Simulation summary

| crystal | system | method | remark | gain of s electrons in the atom's sphere (relative to the same atom without the defect) |
|---|---|---|---|---|
| a-InGaZnO₄ at a low density of 4.75 g/cm³ | In atom (with a share of the trapped electrons; neighbours O at 2.20 and 2.35 Å; nearest metal Zn at 3.32 Å; 3.19 Å from the defect) at interstitial H (charge -1; as a hydroxyl; nearest metals Ga at 2.5 Å, Zn at 2.5 Å, Ga at 2.9 Å, Zn at 2.9 Å and Zn at 3.2 Å) | r2SCAN | a learned potential made the glass; metals trap two of the electrons, and in HSE06 such forms are almost never as stable as charge +1; includes a lasting rearrangement of the glass | 0.44 |
| non-crystalline In–Ga–Zn oxide with [In]:[Ga]:[Zn] = 2:1:1 | Ga atom (with a share of the trapped electrons; neighbours O at 1.89, 2.01 and 2.06 Å; nearest metal Ga at 2.63 Å; 1.43 Å from the defect) at an O vacancy (charge 0; the missing O was bonded to 2 Ga and 1 Zn; nearest metals Ga at 1.4 Å, Ga at 1.5 Å, Zn at 2.1 Å, Ga at 2.8 Å and Ga at 3.7 Å) | r2SCAN | a learned potential made the glass | 0.08 |
| non-crystalline In–Ga–Zn oxide with [In]:[Ga]:[Zn] = 2:1:2 | Zn atom (with a share of the trapped electrons; neighbours O at 2.02, 2.07 and 2.08 Å; nearest metal Zn at 2.51 Å; 1.6 Å from the defect) at an O vacancy (charge 0; the missing O was bonded to 2 In and 2 Zn; nearest metals Zn at 1.6 Å, Zn at 1.7 Å, In at 1.9 Å, In at 2.6 Å and Ga at 3.4 Å) | r2SCAN | a learned potential made the glass | 0.06 |
| non-crystalline In–Ga–Zn oxide with [In]:[Ga]:[Zn] = 4:1:1 | Zn atom (with a share of the trapped electrons; neighbours O at 1.88 and 1.94 Å; nearest metal In at 2.60 Å; 4.47 Å from the defect) at interstitial H (charge -1; as a hydroxyl; nearest metals Zn at 2.5 Å, In at 2.8 Å, In at 2.8 Å, Ga at 3.0 Å and Ga at 3.1 Å) | r2SCAN | a learned potential made the glass; it may ionize in a larger cell; metals trap two of the electrons, and in HSE06 such forms are almost never as stable as charge +1 | 0.13 |
| non-crystalline In–Ga–Zn oxide with [In]:[Ga]:[Zn] = 1:1:4 | In atom (with a share of the trapped electrons; neighbours O at 2.14, 2.17, 2.22 and 2.24 Å; nearest metal In at 2.90 Å; 4.18 Å from the defect) at interstitial H (charge -1; as a hydroxyl; nearest metals Zn at 2.2 Å, Zn at 2.7 Å, In at 2.7 Å, Zn at 2.7 Å and Zn at 2.8 Å) | r2SCAN | a learned potential made the glass; it may ionize in a larger cell; metals trap two of the electrons, and in HSE06 such forms are almost never as stable as charge +1 | 0.11 |
| non-crystalline In–Ga–Zn oxide with [In]:[Ga]:[Zn] = 5:1:6 | Zn atom (with a share of the trapped electrons; neighbours O at 1.97, 1.97 and 2.00 Å; nearest metal In at 2.56 Å; 2.48 Å from the defect) at an O vacancy holding one H (charge -1; as H on metal; the missing O was bonded to 2 In and 2 Zn; nearest metals Zn at 1.9 Å, In at 2.1 Å, In at 2.1 Å, Zn at 2.5 Å and In at 3.2 Å) | r2SCAN | a learned potential made the glass; it may ionize in a larger cell; metals trap two of the electrons, and in HSE06 such forms are almost never as stable as charge +1 | 0.05 |
| amorphous In-Ga-Zn oxide (In:Ga:Zn = 1:3:6) | Zn atom (with a share of the trapped electrons; neighbours O at 1.91 and 1.97 Å; nearest metal In at 2.61 Å; 3.76 Å from the defect) at interstitial H (charge -1; as a hydroxyl; nearest metals Zn at 2.4 Å, Zn at 2.4 Å, Zn at 2.6 Å, Ga at 2.7 Å and Ga at 2.8 Å) | r2SCAN | a learned potential made the glass; metals trap two of the electrons, and in HSE06 such forms are almost never as stable as charge +1; includes a lasting rearrangement of the glass | 0.06 |
| a-InGaO (In:Ga = 1:5) | Ga atom (with a share of the trapped electrons; neighbours O at 1.84, 1.90 and 1.94 Å; nearest metal Ga at 2.55 Å; 4.61 Å from the defect) at an O vacancy holding one H (charge -1; as H on metal; the missing O was bonded to 3 Ga; nearest metals Ga at 2.1 Å, Ga at 2.2 Å, Ga at 2.3 Å, Ga at 3.1 Å and Ga at 3.7 Å) | r2SCAN | a learned potential made the glass; metals trap two of the electrons, and in HSE06 such forms are almost never as stable as charge +1; includes a lasting rearrangement of the glass | 0.12 |
| In₂O₃ (amorphous) | In atom (with a share of the trapped electrons; neighbours O at 2.12, 2.17, 2.23 and 2.30 Å; nearest metal In at 3.02 Å; 2.59 Å from the defect) at interstitial H (charge -1; as a hydroxyl; nearest metals In at 2.6 Å, In at 2.7 Å, In at 2.7 Å, In at 2.8 Å and In at 2.9 Å) | r2SCAN | a learned potential made the glass; it may ionize in a larger cell; metals trap two of the electrons, and in HSE06 such forms are almost never as stable as charge +1 | 0.13 |
| non-crystalline In–Ga–Zn oxide with [In]:[Ga]:[Zn] = 3:1:2 | In atom (with a share of the trapped electrons; neighbours O at 2.18, 2.18, 2.25, 2.38 and 2.52 Å; nearest metal Zn at 3.23 Å; 5.09 Å from the defect) at interstitial H (charge -1; as a hydroxyl; nearest metals Ga at 2.5 Å, In at 2.8 Å, Zn at 2.8 Å, Zn at 3.2 Å and Ga at 3.3 Å) | r2SCAN | a learned potential made the glass; it may ionize in a larger cell; metals trap two of the electrons, and in HSE06 such forms are almost never as stable as charge +1 | 0.14 |
| amorphous In-Ga-Zn oxide (In:Ga:Zn = 5:1:3) | In atom (with a share of the trapped electrons; neighbours O at 2.03, 2.23, 2.25, 2.25 and 2.30 Å; nearest metal Zn at 2.79 Å; 2.03 Å from the defect) at an O vacancy (charge 0; the missing O was bonded to 3 In and 1 Zn; nearest metals Zn at 1.6 Å, In at 2.0 Å, In at 2.2 Å, In at 2.4 Å and In at 3.6 Å) | r2SCAN | a learned potential made the glass; it may ionize in a larger cell | 0.06 |
| non-crystalline In–Ga–Zn oxide with [In]:[Ga]:[Zn] = 2:1:3 | In atom (with a share of the trapped electrons; neighbours O at 2.08, 2.17, 2.21 and 2.29 Å; nearest metal In at 2.82 Å; 2.67 Å from the defect) at interstitial H (charge -1; as a hydroxyl; nearest metals Zn at 2.4 Å, Ga at 2.5 Å, In at 2.7 Å, In at 2.7 Å and In at 2.7 Å) | r2SCAN | a learned potential made the glass; metals trap two of the electrons, and in HSE06 such forms are almost never as stable as charge +1; includes a lasting rearrangement of the glass | 0.12 |
| a-InGaO (In:Ga = 2:1) | In atom (with a share of the trapped electrons; neighbours O at 2.10, 2.14, 2.16 and 2.32 Å; nearest metal In at 2.79 Å; 2.38 Å from the defect) at interstitial H (charge -1; as a hydroxyl; nearest metals Ga at 2.4 Å, In at 2.4 Å, Ga at 2.4 Å, In at 2.7 Å and Ga at 2.7 Å) | r2SCAN | a learned potential made the glass; the structure isn't a minimum in HSE06; metals trap two of the electrons, and in HSE06 such forms are almost never as stable as charge +1 | 0.06 |
| amorphous In-Ga oxide (In:Ga = 1:1) | In atom (with a share of the trapped electrons; neighbours O at 2.06, 2.12, 2.12 and 2.42 Å; nearest metal In at 3.03 Å; 1.76 Å from the defect) at an O vacancy (charge 0; the missing O was bonded to 3 In; nearest metals In at 1.8 Å, In at 2.0 Å, In at 2.0 Å, Ga at 3.2 Å and In at 3.6 Å) | r2SCAN | a learned potential made the glass | 0.09 |
| amorphous Ga-Zn oxide (Ga:Zn = 1:1) | Zn atom (with a share of the trapped electrons; neighbours O at 1.98, 2.00 and 2.00 Å; nearest metal Ga at 2.33 Å; 4.2 Å from the defect) at interstitial H (charge -1; as a hydroxyl; nearest metals Zn at 2.3 Å, Ga at 2.3 Å, Ga at 2.5 Å, Ga at 3.2 Å and Zn at 3.3 Å) | r2SCAN | a learned potential made the glass; it may ionize in a larger cell; metals trap two of the electrons, and in HSE06 such forms are almost never as stable as charge +1; includes a lasting rearrangement of the glass | 0.10 |
| amorphous Ga2O3 | Ga atom (with a share of the trapped electrons; neighbours O at 1.93, 1.96 and 2.09 Å; nearest metal Ga at 2.57 Å; 3.83 Å from the defect) at an O vacancy holding one H (charge -1; as H on metal; the missing O was bonded to 3 Ga; nearest metals Ga at 1.8 Å, Ga at 1.9 Å, Ga at 2.4 Å, Ga at 3.3 Å and Ga at 3.6 Å) | r2SCAN | a learned potential made the glass; metals trap two of the electrons, and in HSE06 such forms are almost never as stable as charge +1 | 0.20 |
| non-crystalline In–Ga–Zn oxide with [In]:[Ga]:[Zn] = 1:2:1 | In atom (with a share of the trapped electrons; neighbours O at 2.12, 2.15, 2.19 and 2.29 Å; nearest metal Ga at 2.53 Å; 1.76 Å from the defect) at an O vacancy holding one H (charge -1; as H on metal; the missing O was bonded to 1 In, 2 Ga and 1 Zn; nearest metals Ga at 1.6 Å, In at 1.8 Å, Ga at 2.1 Å, Zn at 2.6 Å and Zn at 3.6 Å) | r2SCAN | a learned potential made the glass; metals trap two of the electrons, and in HSE06 such forms are almost never as stable as charge +1 | 0.10 |
| amorphous In-Zn oxide (In:Zn = 1:3) | Zn atom (with a share of the trapped electrons; neighbours O at 1.95, 1.97 and 2.10 Å; nearest metal Zn at 2.37 Å; 2.16 Å from the defect) at interstitial H (charge -1; as a hydroxyl; nearest metals Zn at 2.0 Å, Zn at 2.2 Å, Zn at 2.6 Å, In at 2.6 Å and Zn at 2.7 Å) | r2SCAN | a learned potential made the glass; it may ionize in a larger cell; metals trap two of the electrons, and in HSE06 such forms are almost never as stable as charge +1 | 0.10 |
| non-crystalline In–Ga–Zn oxide with [In]:[Ga]:[Zn] = 1:3:2 | Ga atom (with a share of the trapped electrons; neighbours O at 1.87, 1.98 and 1.99 Å; nearest metal Ga at 2.53 Å; 1.4 Å from the defect) at an O vacancy (charge 0; the missing O was bonded to 3 Ga; nearest metals Ga at 1.4 Å, Ga at 1.6 Å, Ga at 3.3 Å, Zn at 3.3 Å and Zn at 3.3 Å) | r2SCAN | a learned potential made the glass | 0.11 |
| a-InZnO (In:Zn = 1:1) | In atom (with a share of the trapped electrons; neighbours O at 2.13, 2.18, 2.21, 2.22 and 2.62 Å; nearest metal In at 2.93 Å; 2.56 Å from the defect) at interstitial H (charge -1; as a hydroxyl; nearest metals Zn at 2.5 Å, In at 2.6 Å, In at 2.7 Å, Zn at 2.8 Å and In at 2.8 Å) | r2SCAN | a learned potential made the glass; it may ionize in a larger cell; metals trap two of the electrons, and in HSE06 such forms are almost never as stable as charge +1; includes a lasting rearrangement of the glass | 0.06 |